Computed values

## subsurface interstitial F under the Al-terminated Al3Ti(110) surface, the most weakly bound atom of an adsorbed layer of 5.7 F atoms/nm² (4 per cell), with the others left on the surface, most stable site up to 2.15 Å deep
r2SCAN+rVV10 on rescaled rev-vdW-DF2 geometries results
remark: the same calculation in rev-vdW-DF2 missed its lab check on pure metals
energy relative to F on the surface: 1.81 eV